compound	symmetry	case	theory	remark	result
c-Si	-	indium at a substitutional site next to interstitial sodium	DFT-HSE06	shallow levels aren't counted	q (only stable state) 0 e
Cu1 S7 Si1 Y3	P63, no. 173	zirconium atom occupying an yttrium lattice site	DFT-HSE06	further charges may be stable	transition level ε(+1/0) measured from the VBM 1.97 eV; transition level ε(+1/0) measured down from the CBM 0.78 eV
huntite-type YGa3(BO3)4(01-12) slab	R32, no. 155	outermost layer O, subsurface YBO (out of YGaB2O2) and O, from the bulk band edges	DFT-r2SCAN	-	ionisation energy 7.40 eV
Bi2 O6 Sc1 Y1(11-20) slab	R3, no. 146	outermost layer O, subsurface O, O and YBi2Sc, from the bulk band edges	DFT-r2SCAN	-	conduction band minimum below the vacuum level 2.72 eV
Y2MgFeC	P4/mmm	(001) surface, ending in MgFe over Y2C	DFT-r2SCAN	-	vacuum work function 3.61 eV
O3 Sr1 Ti1	R-3c, no. 167	niobium atom occupying a titanium lattice site	r2SCAN with HSE06 band edges	By its imaginary polar vibration the perfect crystal would distort at 0 K, and these numbers are for the undistorted form	transition level ε(+1/0) measured from the VBM 3.40 eV; transition level ε(+1/0) measured down from the CBM 0.00 eV
NaLiCO3	P1	(011) surface, ending in Li over Li2O, from the bulk band edges	DFT-HSE06	-	conduction band minimum below the vacuum level 0.11 eV
La1 S6 Y3(001) slab	P21/m, no. 11	outermost layer S, subsurface YS, from the bulk band edges	DFT-r2SCAN	-	conduction band minimum below the vacuum level 3.79 eV
Bi3 O7 Ta1	P-1, no. 2	titanium atom occupying a tantalum lattice site, 1a (0, 0, 0)	r2SCAN with HSE06 band edges	-	transition level ε(-1/-2) measured from the VBM 3.25 eV; transition level ε(-1/-2) measured down from the CBM 0.48 eV
Ca1 Cu4 In1(111) slab	F-43m, no. 216	outermost layer 3 Cu, subsurface In	DFT-r2SCAN	-	vacuum work function 4.35 eV
F1 Ga1 O4 S1(011) slab	P-1, no. 2	outermost layer O, subsurface S	DFT-r2SCAN	-	height of occupied surface states above the valence-band maximum (VBM) 1.09 eV; scalar surface stress ½ Tr f (positive if tensile) 1.1 N/m
La2Sn5	Cmmm	(001) surface, ending in 7 Sn over La4Sn3	DFT-r2SCAN	-	vacuum work function 4.50 eV
m-ZrO2	-	fluorine atom occupying an oxygen lattice site next to an oxygen-site vacancy	DFT-HSE06	shallow levels aren't counted	highest stable charge state 3 e; lowest stable charge state -1 e
Se2 Si1	I-42d, no. 122	selenium antisite on the silicon site, under the most favorable growth conditions for the defect	r2SCAN+rVV10 with HSE06 band edges	-	defect formation energy at the valence band maximum (q = +2) 0.72 eV; defect formation energy at the valence band maximum (q = +1) 0.99 eV; defect formation energy at the valence band maximum (q = 0) 1.57 eV; defect formation energy at the valence band maximum (q = -1) 3.37 eV; defect formation energy at the valence band maximum (q = -2) 5.78 eV; defect formation energy at the valence band maximum (q = -3) 9.08 eV
Al10 B12 Ba8 O41	P-1, no. 2	native oxygen interstitial	r2SCAN with HSE06 band edges	-	transition level ε(+1/0) measured from the VBM 0.94 eV; transition level ε(+1/0) measured down from the CBM 5.31 eV; transition level ε(0/-1) measured from the VBM 2.57 eV; transition level ε(0/-1) measured down from the CBM 3.68 eV; transition level ε(-1/-2) measured from the VBM 3.27 eV; transition level ε(-1/-2) measured down from the CBM 2.98 eV
Mg2 Rh1(101) slab	I4/mmm, no. 139	outermost layer Mg, subsurface Rh	DFT-r2SCAN	-	specific surface energy 1.55 J/m2
Te2 W1	Pmn21, no. 31	silicon dissolved at low concentration	r2SCAN+rVV10	it replaces Te; with a chemical potential of -0.17 eV for the replaced atom	enthalpy of solution from the pure element 0.78 eV
Ba2 Bi1 O6 Sb1(20-1) slab	C2/m, no. 12	outermost layer a half-occupied layer of Bi, subsurface BaO2, from the bulk band edges	DFT-HSE06	-	ionisation energy 3.80 eV
2H-AlN	-	beryllium atom occupying an aluminum lattice site next to an aluminum-site vacancy	DFT-r2SCAN	Be_Al–v_Al can rearrange into a lower defect; v_Al can rearrange into a lower defect	E_bind (Be_Al^{0} + V_Al^{0} -> (Be_Al–V_Al)^{0}, positive if bound) 0.49 eV; E_bind (Be_Al^{-1} + V_Al^{0} -> (Be_Al–V_Al)^{-1}, positive if bound) 0.14 eV; E_bind (Be_Al^{-1} + V_Al^{-1} -> (Be_Al–V_Al)^{-2}, positive if bound) -0.19 eV; E_bind (Be_Al^{-1} + V_Al^{-2} -> (Be_Al–V_Al)^{-3}, positive if bound) -0.60 eV
CaAl2Si2-type BaCd2As2	P-3m1	(10-11) surface, ending in Cd over As, from the bulk band edges	r2SCAN+rVV10	-	ionisation energy 3.81 eV
InSb3S6	P21/m	(100) surface, ending in Sb over S, from the bulk band edges	DFT-HSE06	-	conduction band minimum below the vacuum level 3.61 eV
Pb5O4(SO4)	P21/c	interstitial Pb	DFT-HSE06	-	transition level ε(+2/0) measured from the VBM 2.49 eV; transition level ε(+2/0) measured down from the CBM 0.95 eV
Mn1 O8 Ta1 V2(110) slab	Cmmm, no. 65	outermost layer 2 O, subsurface 2 V and, on the other side, outermost layer 2 O, subsurface MnTa	DFT-r2SCAN	-	avg. surface energy γ_s 1.07 J/m2; directionally averaged mean tensile surface stress f 1.3 N/m
Co1 Mo1 O6 Te1(001) slab	P21212, no. 18	outermost layer 2 O, subsurface Mo	r2SCAN+U+rVV10	-	calculated forbidden gap width at the crystal surface 2.72 eV
ZrSnS3	Pnma	Nb on Zr's site	r2SCAN+rVV10 with HSE06 band edges	-	unpaired electron count at charge +1 0.00; unpaired electron count at charge 0 1; unpaired electron count at charge -1 2; unpaired electron count at charge -2 3
Au2TeS	Cm	-	r2SCAN+rVV10	-	calculated single-layer band gap 1.24 eV; calculated minimum direct band gap of the monolayer 1.69 eV
Be1 C1 N2	I-42d, no. 122	iron atom occupying a beryllium lattice site	r2SCAN with HSE06 band edges	-	unpaired electron count at charge +1 5; unpaired electron count at charge 0 4; unpaired electron count at charge -1 3; unpaired electron count at charge -2 2; unpaired electron count at charge -3 1
AgPdF6	P-1	(001) surface, ending in half a plane of Ag over 3 F	DFT-r2SCAN	-	scalar surface stress ½ Tr f (positive if tensile) -0.6 N/m
Bi1 In1 S3	P21/m, no. 11	native sulfur interstitial, under the most favorable growth conditions for the defect	r2SCAN+rVV10 with HSE06 band edges	further charges may be stable	defect formation energy at mid-gap 0.99 eV
Ca1 Ir1 O6 Sr3(11-20) slab	R-3c, no. 167	outermost layer 2 Sr, subsurface 2 O	DFT-r2SCAN	-	site-projected magnetic moment of the outermost Ir atoms 0.46 μB
P2 Zr1(100) slab	Pnma, no. 62	outermost layer 2 P, subsurface Zr	DFT-r2SCAN	-	scalar surface stress ½ Tr f (positive if tensile) 0.7 N/m
orthorhombic Co2Si(013) slab	-	outermost layer Co2Si, subsurface Co2Si	DFT-r2SCAN	-	scalar surface stress ½ Tr f (positive if tensile) 2.0 N/m